{"compound": "ReH₂Br₆", "space_group": "P2₁/c", "method": "r2SCAN+rVV10", "Re spin moment magnitude (with SOC) [μB]": 1.76}
{"compound": "ThCeK₂Te₄", "space_group": "P2/m", "method": "r2SCAN+rVV10", "Ce spin moment magnitude (with SOC) [μB]": 1.18, "Th spin moment magnitude (with SOC) [μB]": 0.16}
{"compound": "IrFeTaTi", "space_group": "F4̄3m", "method": "r2SCAN", "Ti spin moment magnitude (with SOC) [μB]": 0.21, "Fe spin moment magnitude (with SOC) [μB]": 2.09, "Ir spin moment magnitude (with SOC) [μB]": 0.18, "total m_s (with SOC) [μB per formula unit]": 1.64}
{"compound": "Cs3Ta2OCl10", "space_group": "I4/mmm", "method": "r2SCAN+rVV10", "Ta spin moment magnitude (with SOC) [μB]": 0.17, "total m_s (with SOC) [μB per formula unit]": 0.95}
{"compound": "UNiBa₂O₆", "space_group": "Fm3̄m", "method": "r2SCAN+U", "Ni spin moment magnitude (with SOC) [μB]": 1.69, "total m_s (with SOC) [μB per formula unit]": 1.99}
{"compound": "PuMn₂RbI₈", "space_group": "P3̄", "method": "r2SCAN+U", "Mn spin moment magnitude (with SOC) [μB]": 4.47, "Pu spin moment magnitude (with SOC) [μB]": 4.80, "total m_s (with SOC) [μB per formula unit]": 14.86}
{"compound": "NpCe₂Sr₃N₆", "space_group": "C2/m", "method": "r2SCAN", "Ce spin moment magnitude (with SOC) [μB]": 0.45, "Np spin moment magnitude (with SOC) [μB]": 1.74, "total m_s (with SOC) [μB per formula unit]": 2.86}
{"compound": "RhPt₂ZnO₆", "space_group": "Cmmm", "method": "r2SCAN", "Rh spin moment magnitude (with SOC) [μB]": 0.23, "total m_s (with SOC) [μB per formula unit]": 0.39}
{"compound": "UCeO₄", "space_group": "R3̄m", "method": "r2SCAN+U", "Ce spin moment magnitude (with SOC) [μB]": 0.84, "U spin moment magnitude (with SOC) [μB]": 0.87}
{"compound": "Ba₂OsO₆H", "space_group": "Cm", "method": "r2SCAN", "Os spin moment magnitude (with SOC) [μB]": 0.33}
{"compound": "Al₄Fe₅W", "space_group": "P4/mmm", "method": "r2SCAN", "Fe spin moment magnitude (with SOC) [μB]": 2.18}
{"compound": "PtCsH₂F₈", "space_group": "P1̄", "method": "r2SCAN", "Pt spin moment magnitude (with SOC) [μB]": 0.30}
{"compound": "Ga₃Pt₄MnLa₂", "space_group": "P4̄m2", "method": "r2SCAN", "Mn spin moment magnitude (with SOC) [μB]": 3.97}
{"compound": "CdHg₂Ti", "space_group": "P4/mmm", "method": "r2SCAN", "Ti spin moment magnitude (with SOC) [μB]": 1.28, "total m_s (with SOC) [μB per formula unit]": 1.55}
{"compound": "NpLa₃O₄Cl₄", "space_group": "P4mm", "method": "r2SCAN+U", "Np spin moment magnitude (with SOC) [μB]": 3.29, "total m_s (with SOC) [μB per formula unit]": 3.88}
{"compound": "NiFeHfSc", "space_group": "P4mm", "method": "r2SCAN", "Fe spin moment magnitude (with SOC) [μB]": 1.13, "Ni spin moment magnitude (with SOC) [μB]": 0.19}